First-principles data

phosphorus on Al sites in the Al3Sc(111) / Ti-terminated TiN(111) coincidence interface, one solute atom per 0.87 nm², matched at 1:4 surface cells, rotated by 0°, TiN strained by -3.4% and -3.4% by PBEsol (remark: not checked against measurements; an idealized interface, with no sites tried inside the TiN) -> segregation energy from a substitutional site in bulk Al3Sc (negative if bound) (most stable site) -0.62 eV
P in place of an interfacial Sc atom in the Al3Sc(111)/Ru(0001) coincidence cell, one solute atom per 0.87 nm², matched at 3:13 surface cells, rotated by 16.1°, Ru strained by 2.7% and 2.7% by r2SCAN (remark: not checked against measurements; an idealized interface, with no sites tried inside the Ru; the solute relaxes over 1 Å off that site) -> segregation energy from a substitutional site in bulk Al3Sc (negative if bound) (most stable site) -1.97 eV
Co substituting for Sc at the coincidence interface of Al3Sc(111) with O-terminated α-quartz SiO2(0001), one solute atom per 0.87 nm², matched at 3:4 surface cells, rotated by 30°, SiO2 strained by 1.7% and 1.7% by RPBE (remark: not checked against measurements; an idealized interface, with no sites tried inside the SiO2; the partner has distorted; a lower structure may exist; the solute relaxes over 1 Å off that site) -> segregation energy from a substitutional site in bulk Al3Sc (negative if bound) (most stable site) -1.06 eV
Mn in place of an interfacial Al atom in the Al3Sc(111)/Ti(0001) coincidence cell, substituting for Al 1.2 Å from the interface plane, one solute atom per 0.87 nm², matched at 1:4 surface cells, rotated by 0°, Ti strained by -1.6% and -1.6% by r2SCAN (remark: not checked against measurements; an idealized interface, with no sites tried inside the Ti) -> segregation energy from a substitutional site in bulk Al3Sc (negative if bound) 0.25 eV
substitutional Ta on the Sc site at the Σ5 (310)[001] symmetric tilt grain boundary in L1₂-ordered Al3Sc, substituting for Sc 0.4 Å from the boundary plane, one solute atom per 1.06 nm² by r2SCAN (remark: not checked against measurements) -> segregation energy from a substitutional site in bulk Al3Sc (negative if bound) 0.25 eV
titanium on Al sites in the Al3Sc(111) / N-terminated WC-type TaN(0001) coincidence interface, substituting on the most compressed Al site, one solute atom per 0.87 nm², matched at 1:4 surface cells, rotated by 0°, TaN strained by -1.6% and -1.6% by r2SCAN (remark: not checked against measurements; an idealized interface, with no sites tried inside the TaN; the solute has traded sites with a host atom; the solute relaxes over 1 Å off that site) -> segregation energy from a substitutional site in bulk Al3Sc (negative if bound) -1.23 eV